Within LDA, SrSe (strontium selenide) (Fm-3m) (+1.2% shear deformation between [001] and [110]) is found to have a harmonic mean of the directional hole effective masses of 0.379 m0, a strain energy of 0.281 meV atom⁻¹ and a shear component of the stress tensor of 0.265 GPa.
In2Ga2P3As (Pm) (at the lattice parameters of In2Al2P3As) was studied in GGA-PBE, where its harmonic mean of the directional hole effective masses equals 0.122 m0.